Calculated properties

* Ca2MgO3 (P-3m1), Li on Mg's site, in the growth that favours it most: r2SCAN with HSE06 band edges (remark: further charges may be stable) midgap formation energy -0.66 eV
* Sn(IO3)4 (P-1), interstitial Li: r2SCAN+rVV10 with HSE06 band edges (remark: further charges may be stable) PL band width W(300 K) for hole capture by the 0 state 0.74 eV
* AlCuSeS (I212121, no. 24), (101) slab, top layer S, then Al, from the bulk band edges: HSE06 ionization potential 6.41 eV
* Al2Ti5C3 MAX phase, (10-11) slab, top layer a half-occupied layer of Ti, then Al, Ti and Ti: r²SCAN surface relaxation Δz of the outer Ti atoms (relative to the slab center, outward positive) -0.16 angstrom